First-principles data

Q: What does AM05 give for MgZnO2 in R3m (at 4 GPa)?
A: The V/N is 11.6 A^3/atom.

Q: What does optB88-vdW give for NiAs-type SnCu (under +1.5% shear between [0001] and [11-20]) (remark: without LO-TO splitting)?
A: The top zone-centre optical mode is 193 1/cm.

Task: estimate the r2SCAN result for CdBe$_2$S$_2$Se in Imm2, orthorhombic (under uniaxial strain of +1.6% in the [100] direction).
Answer: softest optical mode frequency at q = 0 (negative if unstable) 87.48 1/cm, average ε$_∞$ 5.543 and long-wavelength refractive index n$_∞$ averaged over polarisation directions 2.354

Q: What does HSE06 give for TiPtCuAl in F-43m, cubic?
A: The N(E) within ~0.2 eV of E$_F$ is 0.160 states/eV per atom and the average electron speed at the Fermi level is 2.842 10⁵ m/s.